Calculations on W at the Ru(0001)/TiN(111) coincidence interface with N-terminated TiN (lowest-energy site, one solute atom per 1.01 nm², 16:13 surface unit cell match, twist angle 13.9°, TiN strain 0.3% and 0.3%) with DFT-r2SCAN (remark: an idealized interface, with no sites tried inside the TiN) yield a shortest W-N distance from the solute of 2.18 Å, a shortest W-Ru distance from the solute of 2.67 Å, a shortest W-Ti distance from the solute of 2.72 Å, a Bader charge of the W solute of 1.38 e, a Hirshfeld magnetic moment of the W solute of 0.00 μB and a Voronoi volume of the W solute of 12.0 Å³.